Pb4PtPd3 (space group Pm, No. 6) by PET-MAD-S 1.6 (machine-learned potential) -> Hill shear modulus 20.35 GPa, VRH Young's modulus 56.38 GPa, isotropic Poisson ratio (VRH) 0.385, polycrystalline longitudinal elastic wave velocity vl 2.886 km s⁻¹, transverse acoustic velocity vT in polycrystalline form 1.246 km s⁻¹, ΘD (elastic) 151.3 K
Ba2AuO2Br (space group R-3m) by BLYP -> Hill shear modulus 13.42 GPa, VRH Young's modulus 35.83 GPa, second-order elastic constant C11 59.76 GPa, second-order elastic constant C12 30.19 GPa, second-order elastic constant C13 22.18 GPa
ordered Hg0.25Mg0.75S0.75Se0.25 (space group R3m, No. 160) by PET-OMAD-S (machine-learned potential) -> Hill shear modulus 15.03 GPa, VRH Young's modulus 41.23 GPa, second-order elastic constant C11 79.19 GPa, second-order elastic constant C12 44.52 GPa, second-order elastic constant C13 38.26 GPa, second-order elastic constant C33 82.02 GPa
AlTaHfC (space group P-6m2, No. 187) by MACE-MPA-0 (machine-learned potential) -> Hill shear modulus 97.02 GPa, VRH Young's modulus 242.5 GPa, second-order elastic constant C11 309.0 GPa, second-order elastic constant C12 109.5 GPa, second-order elastic constant C13 98.83 GPa, second-order elastic constant C33 235.1 GPa
ordered Sn0.5Si0.5SSe (space group C2, No. 5) by PET-OMAD-S (machine-learned potential) -> Hill shear modulus 10.76 GPa, VRH Young's modulus 26.66 GPa, isotropic Poisson ratio (VRH) 0.239, polycrystalline longitudinal elastic wave velocity vl 2.848 km s⁻¹, transverse acoustic velocity vT in polycrystalline form 1.668 km s⁻¹, ΘD (elastic) 185.0 K
MgZrAuZn (space group F-43m) by PET-OMat-S (machine-learned potential) -> Hill shear modulus 41.38 GPa, VRH Young's modulus 108.9 GPa, second-order elastic constant C11 130.4 GPa, second-order elastic constant C12 82.57 GPa, second-order elastic constant C44 59.68 GPa, isotropic Poisson ratio (VRH) 0.316
Mg3PCl3 (space group Pm-3m, No. 221) by r2SCAN -> Hill shear modulus 39.96 GPa, VRH Young's modulus 97.67 GPa, second-order elastic constant C11 113.2 GPa, second-order elastic constant C12 31.18 GPa, second-order elastic constant C44 39.27 GPa
PdNiMnS6 (space group P312, No. 149) by rVV10 (remark: not the ground state; doubtful: it relaxed to a cell whose proportions differ from the given one's by over 8%) -> Hill shear modulus 26.45 GPa, VRH Young's modulus 67.86 GPa, second-order elastic constant C11 156.3 GPa, second-order elastic constant C12 50.89 GPa, second-order elastic constant C13 30.77 GPa, second-order elastic constant C33 41.18 GPa
AlNi3Ti2 (space group P4/mmm, No. 123) by PET-OMat-S (machine-learned potential) -> Hill shear modulus 29.30 GPa, VRH Young's modulus 82.58 GPa, second-order elastic constant C11 156.0 GPa, second-order elastic constant C12 147.2 GPa, second-order elastic constant C13 145.4 GPa, second-order elastic constant C33 187.2 GPa
K2H2Te (space group C2/c, No. 15) by PBEsol+SOC -> Hill shear modulus 5.08 GPa, VRH Young's modulus 13.63 GPa, isotropic Poisson ratio (VRH) 0.341, polycrystalline longitudinal elastic wave velocity vl 2.842 km s⁻¹, transverse acoustic velocity vT in polycrystalline form 1.397 km s⁻¹
NbTi4C4 (space group I4/m, No. 87) by MACE-MPA-0 (machine-learned potential) -> Hill shear modulus 152.3 GPa, VRH Young's modulus 376.8 GPa, second-order elastic constant C11 454.7 GPa, second-order elastic constant C12 125.6 GPa, second-order elastic constant C13 124.1 GPa, second-order elastic constant C33 490.7 GPa
Zn3PtMg2 (space group R-3m, No. 166) by PET-OMat-S (machine-learned potential) -> Hill shear modulus 52.14 GPa, VRH Young's modulus 131.0 GPa, second-order elastic constant C11 147.8 GPa, second-order elastic constant C12 53.95 GPa, second-order elastic constant C13 53.71 GPa, second-order elastic constant C33 191.7 GPa